Calculated properties

When interstitial hydrogen near the HfO2/Si(001) heterointerface (d = 7.9 Å into Si, interface 2, lower Si (001)/HfO2, q = +1: bonded to 2 Si, q = -1: bonded to 1 Si) is calculated with DFT-HSE06 (remark: one site in one model; a metastable level; this method missed its lab check), the (+1/0) charge transition level above the Si VBM is 0.86 eV, the E_CBM(Si) − ε(+1/0) is 0.27 eV, the (+1/0) charge transition level above the a-HfO2 VBM is 3.63 eV and the conduction band minimum of amorphous HfO2 minus the (+1/0) charge transition level is 1.92 eV. When the Te_O defect in baddeleyite (ZrO2) (charge -1, spin 1/2, on the O site with 3 Zr at a mean 2.09 Å, about C1 symmetry, nucleus: Zr with 7 O at 2.04 to 2.30 Å, 3.07 Å from the atom with the most spin) is calculated with r²SCAN on HSE06 geometries (remark: hardly checked against measurements for such a metal; the orbital term is left out, and may be large; the isotropic part lacks core polarization; in a test radical the isotropic part was over 25% off the all-electron value), the b(⁹¹Zr) (axial hf coupling, A∥ = a + 2b) is -6.11 MHz. When a nearest-neighbor Ga_Ge–V_Ge pair in Ge (at the measured lattice, charge 0, spin 1/2, about Cs symmetry, nucleus: Ge with 4 Ge at 2.45 to 2.46 Å, 4.15 Å from the atom with the most spin, mean of 2 alike) is calculated with r²SCAN on HSE06 geometries (remark: sensitive to the k-mesh), the Voronoi spin population of the atom is 0.034 electrons. When Os diffusing by the vacancy mechanism in vanadium nitride V2N (P-31m, #162) (on the V sublattice, in a pair with one V vacancy) is calculated with DFT-r2SCAN, the Bader charge of Os in the lowest-energy configuration is -0.29 e, the m_Os, lowest-energy state is 0 Bohr magnetons, the defect-induced volume change upon relaxation, lowest-energy state is -1.5 Å^3 and the closest Os-N contact in the lowest-energy structure is 2.02 Å. We ran DFT-PBEsol on polar orthorhombic (Pca21) HfO2 with Nd on 6.25% of the cation sites and compensating vacancies on 1.56% of the O sites ((111) film at -2% biaxial strain, one quasi-random Hf30Nd2O63 cell, uniform polarization reversal with oxygen crossing the cation planes, through Pbcm) (remark: the same calculation in r2SCAN+rVV10 missed its lab check; real films switch at far lower fields) and found that its intrinsic E_c from the steepest slope of the path (forward) is 15.4 MV/cm and its intrinsic switching field from the maximum slope of the energy path, backward is 16.7 MV/cm. We ran ωB97M-V/C-PCM//B3LYP-D4 on acid hydrolysis of the Zn–Te bond in the ZnTe cluster model Zn(OH)(H2O)2-TeH by aqueous H3O⁺ (hydrolytic pathway, 1 M etchant, 3 added explicit waters) (remark: this method missed its lab check; the metal has fewer neighbors than in many solids, so may react far more easily than its film; the metal may hold too few waters; ωB97M-V's barriers on metals are below measured ones) and found that its maximum Gibbs energy rise from the reactants or any minimum to a later transition state at 25 °C is 44.4 kJ/mol and its log10 of the per-bond transition state theory rate in s⁻¹ at 25 °C in 1 M etchant is 5.0. When a near-interface V_In at the cation-terminated In0.5Ga0.5As(001)/Al2O3 interface (6.4 Å into the In0.5Ga0.5As from interface 2, the lower cation-terminated (001) face of In0.5Ga0.5As against Al2O3, at a site bonded to 4 As) is calculated with DFT-HSE06 (remark: one site in one model; the defect moves or rebonds away from this site; this method missed its lab check), the A_iso(69Ga) of the atom with the highest spin population, q = 0 is 814.9 MHz. When Si-terminated C49-TiSi2(021) with subsurface interstitial Cl (axes a < c < b, 1.2 Cl atoms/nm², most stable site 2.37 to 4.73 Å deep) is calculated with BEEF-vdW on rescaled rev-vdW-DF2 geometries (remark: the same calculation in rev-vdW-DF2 missed its lab check on pure metals; the real surface would probably be partly covered by its own adatoms; metastable, as a structure with a displaced host atom lies over 1 eV lower), the Cl absorption energy relative to gas-phase HCl − ½ H2 (negative = exothermic) is 6.73 eV and the ΔE vs. Cl(ads) is 8.00 eV. We ran binary-encounter-Bethe (BEB) theory on Hartree-Fock orbitals with an ωB97M-V threshold on gaseous SOF (name: fluorooxosulfur) (remark: this method missed its lab check) and found that its total electron-impact ionization cross section at the peak is 4.88 Å². We ran TASK on O interstitial defect near the interface between SiO2 and the underlying Si3N4 (3.0 Å deep in the amorphous SiO2 measured from interface #1, number of Si bonds 2 for charge 0 e and 2 for charge -2 e) (remark: one site in one model; the defect moves or rebonds away from this site; not converged with the cell's size; the same calculation in HSE06 missed its lab check) and found that its (0/-2) charge transition level above the a-Si3N4 VBM is 1.01 eV. When an O atom (neighbours Ga at 1.89 Å (which has 4 O), Ga at 1.89 Å (3 O), Zn at 1.97 Å (4 O); 3.04 Å from the defect) at an O vacancy (charge +1; the missing O was bonded to 2 Ga and 1 Zn; nearest metals Ga at 1.8 Å, Zn at 1.9 Å, Ga at 2.2 Å, Ga at 2.7 Å and Zn at 3.3 Å) in amorphous Ga-Zn oxide (Ga:Zn = 2:1) is calculated with DFT-r2SCAN (remark: a learned potential made the glass; this form is never the stable one in HSE06), the s-channel spin population in the atom's projector augmented-wave sphere is 0.005 electrons and the n_p↑ − n_p↓ within the atomic PAW sphere is 0.050 electrons. We ran ωB97M-V//ωB97X-D3(BJ) on the vapor-phase conversion of HfI4 and SiH(CH3)3 into HfHI3 and SiI(CH3)3 by exchange of ligands and found that its transmission coefficient κ (Eckart tunneling, highest TS, 100 °C) is 1, its transmission coefficient κ (Eckart tunneling, highest TS, 200 °C) is 1, its transmission coefficient κ (Eckart tunneling, highest TS, 300 °C) is 1 and its transmission coefficient κ (Eckart tunneling, highest TS, 400 °C) is 1.